Simulation summary

formula; symmetry; case; theory; remark; formation energy from the elements [eV per atom]; experiment
Na2MgZn; P63/mmc; -; DFT-LDA; -; 0.1; -
Li2CeAs2; P-3m1, trigonal; -; r2SCAN meta-GGA; doubtful: it includes the strain energy of another functional's geometry; -1.2; -
Mg4SeTe3; R3m, rhombohedral; -; PET-MAD-S 1.6+D3(BJ) (machine-learned potential); -; -1.1; -
Pb3HfZr2O9; Cmmm; -; r2SCAN meta-GGA; -; -2.7; -
In2PSb; P-4m2; P-4m2 order with 33% unlike pairs; PET-OMAD-S (machine-learned potential); -; -0.1; -
Cr3Si-type Nb3Pt; -; -; AM05; doubtful: it includes the strain energy of another functional's geometry; -0.4; -
Ta2MoRu3Si3; Amm2, orthorhombic; -; DFT (PBEsol); -; -0.6; -
24R-silicon carbide; -; -; PET-MAD-S 1.6 (machine-learned potential); -; -0.3; SiC (β, F-43m): formation enthalpy -65.27 kJ/mol (298.15 K)
Pb3ZrSn2O9; P4/mmm, tetragonal; -; r2SCAN meta-GGA; -; -2.0; -
Ge4SSe3; Imma, orthorhombic; -; SevenNet-l3i5 (machine-learned potential); -; -0.2; -
NbW2RuO8; Cmmm; -; DFT (PBE); -; -1.9; -
Mn3Ni4AgO12; R-3, rhombohedral; -; PBE+U; -; -1.2; -
LaTiAl2O6; I-42m, tetragonal; -; DFT (PBEsol); -; -3.1; -
Li3Mn2Ni5O12; C2, monoclinic; -; PBE+U; -; -1.5; -
Li2InGaO4; C2/m, monoclinic; -; MACE-MPA-0 (machine-learned potential); -; -1.9; -
HgZnGaBi2; P2/m; -; PET-OMat-S (machine-learned potential); -; 0.2; -